Within r²SCAN+rVV10, Cr3RbO8 [C2/m, no. 12] is found to have an atomic volume of 15.0 Å3/atom.
BiLa3S6 [R-3, no. 148] was studied in HSE06 with spin-orbit coupling, where its calculated bandgap energy equals 2.33 eV.
Within r²SCAN+rVV10, Cu2BeSnS4 [I-42m] is found to have a ρ of 4.39 g/cc, an energy above the lowest-energy combination of other phases of 25 meV per atom and a cohesive energy Ec of 4.11 eV atom⁻¹.
Zn2Zr4S [C2/m, no. 12] was studied in DFT (r2SCAN), where its shear modulus G equals 48 GPa and its modulus of elasticity equals 128 GPa.
Within DFT (r2SCAN), the dilute limit of Sb doping in Ir4Fe3 [I4/mmm, no. 139] is found to have a Sb solution enthalpy of 0.12 eV, a ΔH_sol(Sb) at saturation of 0.76 eV and a change in crystal volume on incorporating a single antimony impurity of 7.4 Å^3.
AlSbO4(310) [I41md, no. 109] was studied in DFT (r2SCAN) (remark: may be polar), where its surface energy per unit area equals 1.68 J/m^2.
Within r²SCAN+rVV10, Sr4Bi2O [I4/mmm] is found to have a net magnetic moment μ of 0.00 Bohr magnetons per atom.
Al3FeMn2 [P4/mmm, no. 123] was studied in DFT (r2SCAN), where its bulk modulus K equals 119 GPa.
Interstitial F in TiTa2C2 [C2/c] was studied in DFT (r2SCAN), where its binding energy of an extra fluorine atom to the host lattice equals 2.79 eV, its relaxation volume of one F interstitial equals 4.8 Å^3 and its M_tot(host cell + one F atom) − M_tot(host cell) equals 0.00 Bohr magnetons.
Re3W2Ti3(001) [Immm, no. 71] was studied in DFT (r2SCAN) (remark: on the first side of (001), O next to Re and Ti, H to Ti), where its kinetic barrier to dissociation of surface-bound H2O with the r2SCAN meta-GGA equals 0.16 eV and its H2O dissociation TS energy (r2SCAN) equals -0.482 eV.
Within r²SCAN+rVV10, the (010) surface of In3AsSe3 [Cm] is found to have a surface energy per unit area of 0.55 J/m^2.
Hf2MgN3(010) [Pnma, no. 62] was studied in DFT (r2SCAN) (remark: on (010), O next to Hf, H to Hf and N), where its kinetic barrier to dissociation of surface-bound H2O with the r2SCAN meta-GGA equals 0.08 eV and its H2O dissociation TS energy (r2SCAN) equals -0.686 eV.
Within DFT (r2SCAN), MoSr3N4 [Pbca, no. 61] is found to have an enthalpy of formation of -1.12 eV atom⁻¹.
Within HSEsol, Cd9Mg15Te8Se16 [P1, no. 1] (treated as non-magnetic) is found to have an atomic volume of 28.6 Å3/atom.
Within hybrid DFT (HSE06), NbMgBr6 [P-31c, no. 163] is found to have a calculated minimum vertical gap between the valence and conduction bands of 1.32 eV.
IrNi2Hf [P4/mmm, no. 123] was studied in DFT (r2SCAN), where its ρ equals 14.86 g/cc, its energy above the lowest-energy combination of other phases equals -2 meV per atom, its cohesive energy Ec equals 6.32 eV atom⁻¹ and its N(EF) equals 0.65 per eV per atom.
PtPb2O4(110) [Pbam, no. 55] was studied in r²SCAN+rVV10, where its VBM depth below vacuum equals 3.80 eV.
Within DFT (r2SCAN), Au4Mn [I4/m, no. 87] is found to have an enthalpy of formation of -0.20 eV atom⁻¹.
chalcopyrite ZnSiAs2 was studied in derived from a search for surface states (r²SCAN+rVV10) (remark: may differ on a face or cut of like energy), where its surface-to-bulk band gap ratio (semilocal DFT) equals 48 %.
Within DFT (r2SCAN), Fe4Sc4Ge7 [I4/mmm, no. 139] is found to have a mean formation energy of a set of vacancies of 1.15 eV.
Hf5Sr24SiO36 [P-3, no. 147] was studied in hybrid DFT (HSE06), where its calculated fundamental gap including spin–orbit effects equals 5.02 eV.
SnGa5La3O14 [P321, no. 150] was studied in r²SCAN+rVV10, where its enthalpy of formation equals -2.70 eV atom⁻¹.
ThTe2Br2 [C2/m, no. 12] was studied in HSE06+D3, where its enthalpy of formation equals -1.38 eV atom⁻¹.
Zn2ScSbO6 [R3] was studied in r²SCAN+rVV10, where its enthalpy of formation equals -2.24 eV atom⁻¹.